First-principles data

HSE06 on r²SCAN geometries run on amorphous In-Ga-Zn oxide (In:Ga:Zn = 3:2:1), Ga atom (bonded to 5 O; 2.29 Å from the defect) at an O vacancy (charge +2; the missing O was bonded to 1 In, 2 Ga and 1 Zn; nearest metals In at 2.3 Å, Ga at 2.3 Å, Ga at 2.4 Å, Zn at 2.9 Å and Ga at 3.0 Å) (remark: such values missed their lab check; a learned potential made the glass; the sign means little, as η is near 1) finished: ⁷¹Ga quadrupole coupling constant (C_Q) = -23.0 MHz
HSE06 on r²SCAN geometries run on amorphous indium gallium zinc oxide with an atomic ratio of In:Ga:Zn = 2:3:1, Ga atom (bonded to 4 O; 2.69 Å from the defect) at interstitial H (charge -1; as H on metal; nearest metals Ga at 1.5 Å, Ga at 2.5 Å, Ga at 2.7 Å, In at 2.9 Å and In at 3.2 Å) (remark: such values missed their lab check; a learned potential made the glass; usually not the lowest form at this charge) finished: ⁷¹Ga quadrupole coupling constant (C_Q) = 8.9 MHz
r²SCAN run on amorphous Ga-Zn mixed oxide with a molar Ga-to-Zn ratio of 1:2, Ga atom (bonded to 6 O; 3.46 Å from the defect) at an O vacancy holding one H (charge -1; as H on metal; the missing O was bonded to 2 Ga and 1 Zn; nearest metals Zn at 1.8 Å, Ga at 1.9 Å, Ga at 2.1 Å, Zn at 2.7 Å and Ga at 3.4 Å) (remark: such values missed their lab check; a learned potential made the glass; metals trap two of the electrons, and in HSE06 such forms are almost never as stable as charge +1) finished: ⁷¹Ga quadrupole coupling constant (C_Q) = -14.8 MHz, electric field gradient asymmetry parameter = 0.60
HSE06 on r²SCAN geometries run on amorphous In-Ga-Zn oxide (In:Ga:Zn = 1:2:1), Ga atom (bonded to 4 O; 3.07 Å from the defect) at interstitial H (charge -1; as H on metal; nearest metals Zn at 1.6 Å, Ga at 1.9 Å, Ga at 3.0 Å, Ga at 3.1 Å and Ga at 3.2 Å) (remark: such values missed their lab check; a learned potential made the glass; usually not the lowest form at this charge) finished: ⁷¹Ga quadrupole coupling constant (C_Q) = 23.5 MHz
LAK on r²SCAN geometries run on amorphous Ga-Zn mixed oxide with a molar Ga-to-Zn ratio of 1:1, Ga atom (bonded to 4 O; 3.20 Å from the defect) at interstitial H (charge +1; as a hydroxyl; nearest metals Ga at 2.4 Å, Zn at 2.6 Å, Zn at 2.9 Å, Ga at 3.2 Å and Zn at 3.2 Å) (remark: such values missed their lab check; a learned potential made the glass; includes a lasting rearrangement of the glass) finished: ⁷¹Ga quadrupole coupling constant (C_Q) = 17.3 MHz
LAK on r²SCAN geometries run on amorphous indium gallium zinc oxide with an atomic ratio of In:Ga:Zn = 1:3:2, Ga atom (bonded to 4 O; to 5 O without the defect; 2.38 Å from the defect) at an O vacancy holding one H (charge -1; as H on metal; the missing O was bonded to 2 Ga and 2 Zn; nearest metals Ga at 1.8 Å, Zn at 2.2 Å, Ga at 2.4 Å, Zn at 3.3 Å and Ga at 3.6 Å) (remark: such values missed their lab check; a learned potential made the glass; metals trap two of the electrons, and in HSE06 such forms are almost never as stable as charge +1) finished: ⁷¹Ga quadrupole coupling constant (C_Q) = 21.3 MHz
LAK on r²SCAN geometries run on amorphous In-Ga-Zn oxide (In:Ga:Zn = 1:4:1), Ga atom (neighbours O at 1.81, 1.82, 1.86 and 1.89 Å; nearest metal Zn at 2.92 Å; 2.44 Å from the defect) at interstitial H (charge +1; as a hydroxyl; nearest metals Ga at 2.4 Å, In at 2.7 Å, Ga at 3.0 Å, Zn at 3.1 Å and Ga at 3.4 Å) (remark: such values missed their lab check; a learned potential made the glass) finished: ⁷¹Ga quadrupole coupling constant (C_Q) = 14.9 MHz, electric field gradient asymmetry parameter = 0.84
LAK on r²SCAN geometries run on amorphous Ga-Zn oxide (Ga:Zn = 2:1), Ga atom (bonded to 4 O; 3.55 Å from the defect) at an O vacancy (charge +2; the missing O was bonded to 2 Ga and 1 Zn; nearest metals Ga at 1.9 Å, Ga at 2.2 Å, Zn at 2.5 Å, Ga at 3.4 Å and Ga at 3.5 Å) (remark: such values missed their lab check; a learned potential made the glass) finished: ⁷¹Ga quadrupole coupling constant (C_Q) = -18.5 MHz
HSE06 on r²SCAN geometries run on amorphous In-Ga mixed oxide with a molar In-to-Ga ratio of 1:5, Ga atom (with a share of the trapped electrons; neighbours O at 1.89, 1.89 and 1.92 Å; nearest metal Ga at 2.45 Å; 2.78 Å from the defect) at interstitial H (charge -1; as a hydroxyl; nearest metals Ga at 2.3 Å, Ga at 2.8 Å, Ga at 2.8 Å, Ga at 2.8 Å and Ga at 3.2 Å) (remark: such values missed their lab check; a learned potential made the glass; the structure isn't a minimum in HSE06; metals trap two of the electrons, and in HSE06 such forms are almost never as stable as charge +1) finished: ⁷¹Ga quadrupole coupling constant (C_Q) = -25.5 MHz, electric field gradient asymmetry parameter = 0.27
LAK on r²SCAN geometries run on amorphous In-Ga oxide (In:Ga = 1:1), Ga atom (neighbours O at 1.85, 1.86, 1.94 and 2.05 Å; H at 1.80 Å; nearest metal Ga at 2.91 Å; 1.6 Å from the defect) at an O vacancy holding one H (charge +1; as H on metal; the missing O was bonded to 1 In and 2 Ga; nearest metals Ga at 1.6 Å, In at 2.1 Å, Ga at 2.1 Å, In at 3.5 Å and Ga at 3.7 Å) (remark: such values missed their lab check; a learned potential made the glass) finished: ⁷¹Ga quadrupole coupling constant (C_Q) = -14.6 MHz, electric field gradient asymmetry parameter = 0.71
LAK on r²SCAN geometries run on amorphous indium gallium zinc oxide with an atomic ratio of In:Ga:Zn = 1:3:6, Ga atom (bonded to 4 O; 3.73 Å from the defect) at an O vacancy holding one H (charge +1; as H on metal; the missing O was bonded to 1 Ga and 3 Zn; nearest metals Ga at 1.7 Å, Zn at 2.0 Å, Zn at 2.1 Å, Zn at 2.6 Å and Zn at 3.4 Å) (remark: such values missed their lab check; a learned potential made the glass) finished: ⁷¹Ga quadrupole coupling constant (C_Q) = 19.3 MHz
r²SCAN run on amorphous In-Ga oxide (In:Ga = 3:1), Ga atom (bonded to 5 O; 3.78 Å from the defect) at interstitial H (charge +1; as a hydroxyl; nearest metals Ga at 2.4 Å, In at 2.6 Å, In at 2.7 Å, In at 3.4 Å and In at 3.6 Å) (remark: such values missed their lab check; a learned potential made the glass) finished: ⁷¹Ga quadrupole coupling constant (C_Q) = -23.0 MHz, electric field gradient asymmetry parameter = 0.77